First-principles data

C₁₆H₂₀Cu₂MgN₂O₂₂ (P1̄, #2)
functional: r2SCAN+rVV10
net moment: 0.00 μB per atom

Zr3AsN (Cmcm)
functional: r2SCAN
permittivity at 633 nm (ε1): -1.5
permittivity at 633 nm (ε2): 21